Computed values

We ran PBE0-D3(BJ)//ωB97X-D3(BJ) on the gas-phase dissociative ionization e⁻ + Si(NH2)(OMe)3 → Si(NH2)(OMe)2 + OCH3⁺ (rearranged) + 2 e⁻ (remark: not checked against measurements) and found that its minimum energy thermochemically required for the reaction at 0 K is 12.34 eV. We ran B2GP-PLYP-D3(BJ)//ωB97X-D3(BJ) on the EI fragmentation MoCl(CO)2 + e⁻ → [CO]⁺ + MoCl(CO) + 2e⁻ (gas phase) (remark: not checked against measurements; a ground state's spin is unsure) and found that its minimum energy thermochemically required for the reaction at 0 K is 15.47 eV. When the gas-phase dissociative ionization e⁻ + In(allyl)Me2 → InMe2 + allyl⁺ + 2 e⁻ is calculated with r2SCAN-D4//ωB97X-D3(BJ) (remark: not checked against measurements), the minimum energy thermochemically required for the reaction at 0 K is 10.10 eV. When the gas-phase dissociative ionization e⁻ + W(C2H4)(CO)4 → W(CO)4 + C2H4⁺ + 2 e⁻ is calculated with PBE0-D3(BJ)//ωB97X-D3(BJ) (remark: not checked against measurements), the minimum energy thermochemically required for the reaction at 0 K is 12.02 eV. We ran B2GP-PLYP-D3(BJ)//ωB97X-D3(BJ) on the gas-phase DEA reaction SiH2Br + e⁻ → SiH2⁻ + Br (remark: not checked against measurements) and found that its minimum energy thermochemically required for the reaction at 0 K is 2.02 eV. When the gas-phase dissociative electron attachment e⁻ + NC4H8 → C4H7N (SMILES C1=NCCC1) + H⁻ (parent molecule: the neutral radical of the pyrrolidino ligand) is calculated with PBE0-D3(BJ)//ωB97X-D3(BJ) (remark: not checked against measurements), the minimum energy thermochemically required for the reaction at 0 K is 0.79 eV. We ran B2GP-PLYP-D3(BJ)//ωB97X-D3(BJ) on the gas-phase dissociative ionization e⁻ + GeMe3(CF3) → GeMe3 + CF3⁺ + 2 e⁻ (remark: not checked against measurements) and found that its minimum energy thermochemically required for the reaction at 0 K is 12.59 eV. We ran ωB97M-V//ωB97X-D3(BJ) on e + TaCl4(OSiH3) → Cl + TaCl3(OSiH3)+ + 2e (dissociative ionization, gas phase) (remark: not checked against measurements) and found that its minimum energy thermochemically required for the reaction at 0 K is 10.38 eV.